Rh2PdSi3 in P-62m was studied in r2SCAN meta-GGA, where its mean atomic volume equals 15 Å^3/atom.
NaMnVO4 in Pnma was studied in r2SCAN+U+rVV10, where its magnetic moment equals 0.0 μB/atom.
Y2TiO3(O2)2 in Cmc21 was studied in r2SCAN+rVV10, where its formation enthalpy equals -2.8 eV per atom.
NiMo6Te8 in P-1 was studied in r2SCAN meta-GGA, where its shear modulus equals 24 GPa and its Young modulus equals 62 GPa.
YRuO6Cl in P1 was studied in r2SCAN+rVV10, where its mean atomic volume equals 17 Å^3/atom.
Within r2SCAN+D4, Cu2WS7 in Cm is found to have a formation enthalpy of -0.4 eV per atom.
RuCuZn2 in Fm-3m was studied in r2SCAN meta-GGA, where its formation enthalpy equals -0.1 eV per atom.
V2AgAl in Pmma was studied in r2SCAN meta-GGA, where its magnetic moment equals 0.0 μB/atom.
Within DFT (PBEsol), Ni7Zn in Fm-3m is found to have a magnetic moment of 0.4 μB/atom.
V6ZnSn in Pmm2 (spin polarisation off) was studied in r2SCAN meta-GGA, where its mean atomic volume equals 14 Å^3/atom.
Within r2SCAN meta-GGA, CuIrO2 in P-1 is found to have a mean atomic volume of 11 Å^3/atom.
Ag5Fe3F14 in R-3m was studied in r2SCAN meta-GGA (remark: the magnetic order is undecided), where its energy gain of the FM state over the most stable alternative spin configuration equals -75 meV per magnetic atom.
Within r2SCAN meta-GGA, Ta20Os7Au3 in Amm2 is found to have a mean atomic volume of 17 Å^3/atom.
Sc7Si3 in P312 was studied in r2SCAN meta-GGA, where its theoretical density equals 3.17 g cm⁻³, its formation energy with respect to competing phases equals 40 meV atom⁻¹, its cohesive energy E_c equals 4.83 eV per atom and its density of states at the Fermi level equals 0.64 per eV per atom.
Mg4VO5 in C2/m was studied in r2SCAN+U, where its formation enthalpy equals -2.9 eV per atom.
Within r2SCAN+rVV10, RuAu3P3 in P-1 is found to have a formation enthalpy of -0.3 eV per atom.
Within r2SCAN meta-GGA, SrLa2ZnO5 in Pbcm is found to have a magnetic moment of 0.0 μB/atom.
CoRuWTe6 in P-1 was studied in r2SCAN+rVV10, where its theoretical density equals 8.50 g cm⁻³, its formation energy with respect to competing phases equals 38 meV atom⁻¹, its cohesive energy E_c equals 4.10 eV per atom and its density of states at the Fermi level equals 0.18 per eV per atom.
Within r2SCAN+rVV10, MgHfSe3 in R-3 is found to have a magnetic moment of 0.0 μB/atom.
Within r2SCAN meta-GGA, Ti2V3N5 in C2/m is found to have a theoretical density of 5.73 g cm⁻³, a formation energy with respect to competing phases of 42 meV atom⁻¹, a cohesive energy E_c of 6.28 eV per atom and a density of states at the Fermi level of 0.10 per eV per atom.
Within r2SCAN meta-GGA, ScGeNbO6 in P21/c is found to have a theoretical density of 5.25 g cm⁻³, a formation energy with respect to competing phases of 56 meV atom⁻¹ and a cohesive energy E_c of 6.28 eV per atom.
Within r2SCAN meta-GGA, TaPt3 in Pm-3m is found to have an occupied Pt d-band center of -4.74 eV.
BeSiN2 in P-4m2 was studied in r2SCAN, Reuss's bound at 300 K, where its Reuss bulk modulus K_R at room temperature (r2SCAN) equals 237.6 GPa.
PaMn3Ni2 in Amm2 was studied in r2SCAN meta-GGA, where its magnetic moment equals 0.0 μB/atom.